Simulation summary

AlFe₄GeO₈ (No. 216) by LDA (remark: doubtful: it includes the strain energy of another functional's geometry) => Fe₂AlO₄–Fe₂GeO₄ mixing energy (Fd-3m endmembers as reference) -9.777 meV/atom
S₃Sb₂ (No. 166) by PBE+D3(BJ) => cell length a 3.880 Å, lattice parameter c 27.16 Å, crystallographic density Dx 4.779 g/cc, average nearest-neighbor distance ⟨dNN⟩ 2.705 Å, avg. interlayer spacing 9.054 Å [measured: S3Sb2 (orthorhombic, Pnma): density 4.61 g/cm³ (single crystal, 293 K)]